First-principles data

* tetragonal Zr2TiAg (P4/mmm): GGA-PBEsol bulk modulus B_0 112 GPa
* FeRh3Al2 (P4/mmm): optPBE-vdW bulk modulus B_0 191 GPa
* orthorhombic Ti2IrGe5 (C222): PET-OMat-S (machine-learned potential) bulk modulus B_0 119 GPa
* MgCd2ZnS4 (Pmm2): PET-MAD-S 1.6+D3(BJ) (machine-learned potential) bulk modulus B_0 65 GPa
* SrInGa (P3m1): PET-MAD-S 1.6 (machine-learned potential) (remark: doubtful: it relaxed to a cell whose proportions differ from the given one's by over 8%) bulk modulus B_0 40 GPa
* NbRhAl2 (P4/mmm): HSE bulk modulus B_0 181 GPa
* orthorhombic ScWO4 (Cmmm): GGA-PBEsol bulk modulus B_0 214 GPa
* Na2SrSiO4 (I-42m): SevenNet-l3i5 (machine-learned potential) bulk modulus B_0 68 GPa
* orthorhombic Zr4AuCu (Cmmm): GGA-PBEsol bulk modulus B_0 126 GPa
* Mg2La3In (Cmmm): GGA-PBEsol bulk modulus B_0 40 GPa
* rhombohedral Ag2SnSb (R3m): MACE-MPA-0 (machine-learned potential) bulk modulus B_0 49 GPa
* monoclinic NaInTe2 (C2): PET-MAD-S 1.6 (machine-learned potential) bulk modulus B_0 22 GPa
* tetragonal TaTi3CN3 (P4mm): PET-OMat-S (machine-learned potential) bulk modulus B_0 274 GPa
* tetragonal Zr3RhNi2 (P4/mmm): GGA-PBEsol bulk modulus B_0 160 GPa
* orthorhombic Ag2In3Sn (Fmm2): PET-OMat-S (machine-learned potential) bulk modulus B_0 54 GPa
* BaEu4Cd (P4/mmm): HSE (remark: doubtful: it relaxed to a cell whose proportions differ from the given one's by over 8%) bulk modulus B_0 13 GPa